First-principles data

Task: estimate the r²SCAN result for the (211) surface plane of Zr$_{3}$SnO$_{8}$ (space group #215) (outermost layer O (out of ZrSnO$_{2}$), subsurface O, a half-occupied layer of O and 2 Zr, from the bulk band edges).
Answer: ionization potential 7.90 eV